Computed values

* CdNbPt2 (P4/mmm): M06-SX volume 16.8 Å³ per atom
* Au2AgZn (C2/m): PBEsol lowest optical phonon at the zone centre (negative if imaginary) 68.89 cm⁻¹
* GaInCdSe₂Te₂ (C2, No. 5), P = 2 GPa: HSEsol theoretical band gap 1.81 eV
* AlCuNi₂ (Fm3̄m, No. 225): EAM (force field) lowest optical phonon at the zone centre (negative if imaginary) 177.7 cm⁻¹
* Cd4BeSe2Te3 (Imm2): PET-OMat-S (machine-learned potential) bulk modulus 42 GPa
* Al2NP (P3m1): GAM lowest optical phonon at the zone centre (negative if imaginary) 161.7 cm⁻¹
* Na₃HF₂ (Immm, No. 71), uniaxial [001] strain of -1.6%: r2SCAN longest distance from H to its first shell of neighbours 2.338 Å, mean transverse strain 0.353 %
* MnO (manganese monoxide) (Cmc2₁, No. 36): PBEsol+DMFT largest lasting moment of a d shell in the paramagnet 4.772 μB, largest instantaneous moment of a d shell 4.795 μB
* Ga4NP3 (P-4m2): GW (G₀W₀@r2SCAN) theoretical band gap 1.45 eV
* InAl₂Y₃N₆ (C2/m, No. 12), same cell size and shape as Y₃Sc₂InN₆: r2SCAN mean distance to the nearest neighbour 2.156 Å, mean distance from the Al site to its 6 nearest neighbours 2.321 Å
* gray selenium, biaxially strained by -1% in the (0001) plane: r2SCAN+D3(BJ) energy relative to the unstrained cell 0.464 meV/atom, mean in-plane stress, positive in tension -0.207 GPa
* CuBaGe₂ (R3̄m, No. 166): PBEsol resistivity times mean free path, ρλ (in the basal plane) 18.06 10⁻¹⁶ Ω m², resistivity times mean free path, ρλ (along c) 25.82 10⁻¹⁶ Ω m², Poisson's ratio (Hill average) 0.288, longitudinal speed of sound in a polycrystal 3.991 km/s, transverse speed of sound in a polycrystal 2.179 km/s, elastic Debye temperature 257.4 K
* Al2CO (I-42d): PBEsol volume 11.2 Å³ per atom
* WNb₃Ta₂ (Cmmm, No. 65): PET-OMAD-S (machine-learned potential) bulk modulus 173 GPa
* Rb₄HCl₃ (Pm3̄m, No. 221): PBEsol hole mass (harmonic mean over directions) 1.703 m_e, shear modulus (Hill average) 8.41 GPa, Young's modulus (Hill average) 21.43 GPa, highest zone-centre vibration of the computed cell 333.8 cm⁻¹, energy of mixing from RbCl and RbH in the Fm-3m structure 15.88 meV/atom, Poisson's ratio (Hill average) 0.274
* Lu2BiPO6 (R3m): r2SCAN+rVV10 theoretical band gap 3.18 eV
* Bi₂Sc₃ (R3̄m, No. 166): PBEsol volume 26.1 Å³ per atom
* Be2PN3 (Cmc21), +1.5% uniaxial strain along [001]: PBEsol (remark: without LO-TO splitting) highest zone-center phonon 1006 cm⁻¹
* Mg3Ti2Ru (P4/mmm): r2SCAN+SOC volume 18.5 Å³ per atom
* AgGeSb (P6₃mc, No. 186): LDA bulk modulus 73 GPa
* CuZn2GaTe4 (I-42m): PET-OMat-S (machine-learned potential) mean lattice thermal conductivity at 300 K 8.647 W/(m K), lattice thermal conductivity across the c axis at 300 K 8.685 W/(m K), lattice thermal conductivity along the c axis at 300 K 8.572 W/(m K), mean lattice thermal conductivity at 300 K with a single isotope of each element 8.843 W/(m K)
* W₄ZrHf (F4̄3m, No. 216): AM05 density of states within about 0.2 eV of the Fermi level 0.430 states/eV per atom
* Sr2MnO2F2 (I4/mmm): HSE06 (remark: not the ground state; doubtful: the run may have ended in a false, metastable or unconverged electronic or spin state; without LO-TO splitting) highest zone-center phonon 493 cm⁻¹
* Mn₄FeGe₃ (P4/mmm, No. 123): r2SCAN (remark: doubtful) lowest optical phonon at the zone centre (negative if imaginary) 44.51 cm⁻¹